Simulation summary

At the DFT-r2SCAN level, an O atom (bonded to 1 In, 1 Ga and 1 Zn at 1.85 to 2.12 Å) in amorphous InGaZnO4 with a low mass density of 4.75 g cm⁻³ (defect-free, quenched sample 5) (remark: such values missed their lab check; a learned potential made the glass) shows a ¹⁷O C_Q of 5.05 MHz and a η (EFG) of 0.34.